Simulation summary

Na2Nb2(P2O7)3 [P6_3/m, no. 176] was studied in DFT-r2SCAN, where its mean Bader charge (Na) equals 0.90 e, its mean Bader charge (Nb) equals 3.04 e, its mean Bader charge (P) equals 3.89 e and its mean Bader charge (O) equals -1.49 e.

Within DFT-r2SCAN, Ag6InSb [P-6m2, no. 187] is found to have a mean Bader charge (Ag) of -0.06 e, a mean Bader charge (In) of 0.36 e and a mean Bader charge (Sb) of 0.00 e.

Within DFT-r2SCAN, Y2Pt3Sn5 [Ibam, no. 72] is found to have a mean Bader charge (Y) of 1.70 e, a mean Bader charge (Pt) of -1.44 e and a mean Bader charge (Sn) of 0.18 e.

Within DFT-r2SCAN, yttrium dialuminide [P6_3/mmc, no. 194] is found to have a mean Bader charge (Y) of 1.38 e and a mean Bader charge (Al) of -0.69 e.

Within DFT-r2SCAN, La3Pd2Cu4 [C2/m, no. 12] is found to have a mean Bader charge (La) of 1.50 e, a mean Bader charge (Pd) of -1.12 e and a mean Bader charge (Cu) of -0.57 e.

Within DFT-r2SCAN, manganese phosphorus trisulfide [P2_1/c, no. 14] is found to have a mean Bader charge (Mn) of 1.30 e, a mean Bader charge (P) of 1.31 e and a mean Bader charge (S) of -0.87 e.

BaTiRuP2 [I-4m2, no. 119] was studied in DFT-r2SCAN, where its mean Bader charge (Ba) equals 1.33 e, its mean Bader charge (Ti) equals 1.48 e, its mean Bader charge (Ru) equals -0.35 e and its mean Bader charge (P) equals -1.23 e.

Within DFT-r2SCAN, NpPd2Ge2 [I4/mmm, no. 139] is found to have a mean Bader charge (Np) of 1.57 e, a mean Bader charge (Pd) of -0.58 e and a mean Bader charge (Ge) of -0.21 e.

Within DFT-r2SCAN, WPt14Cu [P4/mmm, no. 123] is found to have a mean Bader charge (W) of 1.49 e, a mean Bader charge (Pt) of -0.14 e and a mean Bader charge (Cu) of 0.50 e.

HfNb2Si [Cmcm, no. 63] was studied in DFT-r2SCAN, where its mean Bader charge (Hf) equals 1.19 e, its mean Bader charge (Nb) equals 0.24 e and its mean Bader charge (Si) equals -1.67 e.

SrPd2Al2 [P4/nmm, no. 129] was studied in DFT-r2SCAN, where its mean Bader charge (Sr) equals 1.39 e, its mean Bader charge (Pd) equals -2.09 e and its mean Bader charge (Al) equals 1.39 e.

Within DFT-r2SCAN, La2Pd3Cu2 [Cmcm] is found to have a mean Bader charge (La) of 1.54 e, a mean Bader charge (Pd) of -0.91 e and a mean Bader charge (Cu) of -0.18 e.

Within DFT-r2SCAN, La3Rh4P4 [Immm, no. 71] is found to have a mean Bader charge (La) of 1.59 e, a mean Bader charge (Rh) of -0.50 e and a mean Bader charge (P) of -0.69 e.

Within r2SCAN+rVV10, La3PTe2 [Immm] is found to have a mean Bader charge (La) of 1.56 e, a mean Bader charge (P) of -1.91 e and a mean Bader charge (Te) of -1.38 e.

Sc2MgRh4In [P4/mmm, no. 123] was studied in DFT-r2SCAN, where its mean Bader charge (Sc) equals 1.59 e, its mean Bader charge (Mg) equals 1.58 e, its mean Bader charge (Rh) equals -1.30 e and its mean Bader charge (In) equals 0.44 e.

Within r2SCAN+rVV10, Sb2Te2Se [R3m, no. 160] is found to have a mean Bader charge (Sb) of 0.72 e, a mean Bader charge (Te) of -0.40 e and a mean Bader charge (Se) of -0.64 e.